Task: estimate the r²SCAN on r²SCAN+rVV10 geometries result for a Zn atom (bonded to 2 C, and to O of the surface) of intact adsorbed ZnMe2 on hydroxylated α-Al2O3(0001), with 15.3 bridging OH per nm² (coverage 0.73 per nm²).
Answer: Bader charge of Zn (ground state) 0.90 e, Bader charge of Zn (with the core hole, counting its charge) 1.47 e and adsorbate's gain of Bader electrons with the core hole (which overstates the charge transfer) 0.13

Q: What does r²SCAN give for the Zn_i defect in monoclinic indium gallium zinc oxide (InGaZnO4) (space group P2/m) (Ga and Zn ordered in rows, charge +2, on the In site with 6 O at 2.17 to 2.23 Å, atom: Zn with 4 O at 1.93 to 1.94 Å, 1 In at 2.47 Å, 2 Zn at 2.67 Å and 1 Ga at 2.71 Å, part of the defect) (remark: metastable, as the same atoms form a lower defect)?
A: The Bader charge of Zn (ground state) is 1.19 e and the change in the Bader charge of Zn (from the perfect crystal) is -0.14 e.

Task: estimate the r²SCAN result for an extra Zn atom in amorphous ZrO2 (charge 0, mean over cells' lowest sites) (remark: a learned potential made the glass; charge or spin leaves the guest in some cells).
Answer: Bader charge of Zn 0.69 e and net spin moment 0 μB

Q: What does r²SCAN give for an extra Zn atom in amorphous TiN (relaxed from the largest voids, mean over sites) (remark: a learned potential made the glass)?
A: The Bader charge of Zn (at the easiest hop's saddle) is 0.42 e, the Bader volume of Zn (at the easiest hop's saddle) is 13.0 Å³, the magnetic moment of Zn (at the easiest hop's saddle) is 0.0 μB and the distance from Zn to its nearest atom (at the easiest hop's saddle) is 2.04 Å.

Q: What does r²SCAN+rVV10 give for Zn single atom + V_S(top) in free-standing 1H-MoS2 monolayer (where it lands from below)?
A: The Bader charge of Zn is 0.12 e, the Hirshfeld moment of Zn is 0.00 μB, the net spin moment is 0 μB and the shortest Zn-S distance is 3.13 Å.

Q: What does r²SCAN give for the Si_Zn-Cu_Zn associate in wurtzite OZn (charge +1)?
A: The Bader charge of Zn (mean over 2 atoms 4.1 Å from the defect's centre) is 1.27 e, the Bader charge of Zn (mean over 2 atoms 4.4 Å from the defect's centre) is 1.28 e, the Bader charge of Zn (mean over 2 atoms 4.5 Å from the defect's centre) is 1.28 e and the Bader charge of Zn (one atom 4.7 Å from the defect's centre) is 1.27 e.

Task: estimate the r²SCAN+rVV10 result for single Zn atom on freestanding pristine monolayer 1T-TiS2 (where it lands).
Answer: Bader charge of Zn 0.97 e and shortest Zn-S distance 2.21 Å

Q: What does r²SCAN on r²SCAN+rVV10 geometries give for a Zn atom (in C2H5Zn; bonded to C, and to 3 Cu of the surface) of reacted ZnEt2 (split into C2H5Zn (on Cu) and C2H5 (on Cu)) on clean Cu(111) (coverage 0.67 per nm²) (remark: other products may be lower)?
A: The Bader charge of Zn (ground state) is 0.50 e, the Bader charge of Zn (with the core hole, counting its charge) is 0.76 e and the adsorbate's gain of Bader electrons with the core hole (which overstates the charge transfer) is 0.79.